Calculated properties

Within PBE+D3(BJ), K4IF3 [#221] (remark: doubtful: the cell and its end members may not have kept one structure) is found to have a mixing enthalpy with respect to Fm-3m KI and Fm-3m KF of 298.5 meV atom⁻¹.
Within PBE, K2IF [#123] (remark: doubtful: the cell and its end members may not have kept one structure) is found to have a mixing enthalpy with respect to Fm-3m KI and Fm-3m KF of 247.1 meV atom⁻¹.